DFT results

crystal  system  method  DOS near EF (about ±0.2 eV) [states/eV per atom]
Pt8Al  (100) film, about 8 Å thick ({110} on the underlying cubic axes)  TM  1.188